Computed values

We ran PBEsol on rescaled r2SCAN geometries on a free-standing (100) nanofilm (thickness 1.86 nm) of NiAl (space group Pm-3m, #221) (atomic layers: 13, termination: Al on both faces) and found that its DOS at EF is 0.504 states/(eV atom).

We ran RPBE on Mg_Co at the prismatic ⟨a⟩ edge dislocation in Co (space group P6_3/mmc, #194) (b = 1/3⟨11-20⟩, line direction [0001], slip plane (1-100), one defect per 8.2 Å of dislocation line) (remark: the same calculation in r2SCAN missed its lab check in other metals) and found that its binding energy to the dislocation (positive = attractive) is 1.26 eV.

When the Σ37 (610)[001] symmetric tilt grain boundary in CsCl-type RuAl is calculated with DFT (r2SCAN), the distance from the centre of the largest interstitial void to the nearest atomic nucleus is 2.19 Å.

When the formation of HI* and Al* from AlI* and H* on Cu(111) is calculated with r2SCAN+rVV10//rev-vdW-DF2 (remark: this method puts whole depositions too far uphill), the energy of reaction with all species adsorbed separately is 2.09 eV.

We ran one-shot HSE06 on r2SCAN+rVV10 orbitals and geometries on a substrate-free HfO2 film 5 cation layers thick, cut parallel to the (-111) plane of the monoclinic P21/c crystal (after adsorption of 3 NH3 per 44 Å² on each of the two surfaces) (remark: not checked against measurements; sensitive to the arrangement of H) and found that its IP − IP_bare (each from the bulk valence band edge and averaged over both faces) is -2.81 eV.

When the reaction Ir(EtCp)(chd)(g) + 3/2 HCHO(g) → Ir(s) + C6H6(g) + 7/2 C2H4(g) + 3/2 CO(g) (chd: 1,3-cyclohexadiene) is calculated with r2SCAN+rVV10//rev-vdW-DF2 (remark: this method missed its lab check, putting depositions too far uphill), the reaction energy (electronic) is 1.22 eV, the reaction free energy at 200 °C with each gas at 1 bar is -1.78 eV, the reaction free energy at 300 °C with each gas at 1 bar is -2.35 eV and the reaction free energy at 400 °C with each gas at 1 bar is -2.92 eV.

We ran PBE0-D3(BJ) on the gas-phase reaction TeH(NHtBu) → TeH(NH2) + Me2C=CH2 (remark: not checked against measurements) and found that its 298 K reaction enthalpy is 77.2 kJ/mol and its entropy change of the reaction at 298 K and 1 bar is 173 J/(mol K).

We ran binary-encounter-Bethe (BEB) theory on Hartree-Fock orbitals with an ωB97M-V threshold on gaseous CoCp(CO)(NH3) (name: ammine(carbonyl)(cyclopentadienyl)cobalt) (remark: not checked against measurements; Hartree-Fock's electronic state may differ from DFT's; a ground state's spin is unsure) and found that its σ_ion (total, electron impact, 50 eV) is 17.8 Å², its σ_ion (total, electron impact, 70 eV) is 19.2 Å², its σ_ion (total, electron impact, 100 eV) is 19.1 Å², its σ_ion (total, electron impact, 200 eV) is 15.9 Å², its σ_ion (total, electron impact, 500 eV) is 9.76 Å² and its σ_ion (total, electron impact, 1000 eV) is 6.05 Å².

We ran r2SCAN ΔSCF on r2SCAN+rVV10 geometries on a C atom (bonded to 3 H and C; one of 6 alike) of intact adsorbed SiH2(NHtBu)2 on CoSi2(111) without adsorbates, its outer trilayer consisting of one Co plane between two Si planes (at a coverage of 0.91/nm²) (remark: its lab check passed, but had no case like this; at best metastable, as a reacted form is lower) and found that its binding energy of the C 1s photoemission line (zero at the Fermi level, calibrated using one measured line) is 284.42 eV.

We ran r2SCAN with semicore states on an O atom (bonded to 3 In and 1 Zn at 2.07 to 2.24 Å) in non-crystalline In-Zn oxide of metal composition In:Zn = 2:1 (pristine, quenched model 1) (remark: such values missed their lab check; a learned potential made the glass) and found that its ¹⁷O quadrupole coupling C_Q (eQV_zz/h) is -1.43 MHz.

We ran ωB97M-V//PBE0-D3(BJ) on gaseous SeCl and found that its electronic ground-state spin multiplicity is 2.

We ran r2SCAN-D4//ωB97X-D3(BJ) on the gas-phase fragmentation of NSi2H6 into separated SiH3N⁺ (isomerized) and SiH3⁻ ions by inelastic electron scattering (parent molecule: disilylaminyl radical) (remark: not checked against measurements) and found that its 0 K thermochemical limit for the reaction is 9.69 eV.

We ran DD-RSH-CAM on interstitial C in α-Si3N4 (space group P31c) (remark: a lower state may be missing; the carriers may be the host's own; a charge may not be stable; this method missed its lab check) and found that its (+4/+2) charge transition level above the VBM is 0.60 eV and its (+4/+2) charge transition level below the CBM is 6.65 eV.

When the gas-phase dissociative ionization e⁻ + SiH2(NHtBu) → SiH2 + NHtBu⁺ (rearranged) + 2 e⁻ is calculated with ωB97M-V//ωB97X-D3(BJ) (remark: not checked against measurements), the 0 K thermochemical limit for the reaction is 8.03 eV.

When an isolated system of one neutral boron atom and one neutral strontium atom (lowest-energy electronic state found) is calculated with scalar-relativistic r2SCAN, the energy of the next electron configuration found above the lowest at 2 Å separation is 0.80 eV and the energy of the next electron configuration found above the lowest at 2.2 Å separation is 0.90 eV.

We ran ωB97X-D3(BJ) on the gas-phase formation of Sn(SiH3)Cl and HCl from SnCl2 and SiH4 by silylation and found that its r_Sn–Si (new bond in product 1) is 2.61 Å, its Mayer bond order of the new Sn-Si bond in the first product is 0.94, its Hirshfeld atomic charge of tin in product 1 is 0.34 e, its new H–Cl bond length in the second product is 1.28 Å and its H-Cl Mayer BO (bond formed, product 2) is 0.99.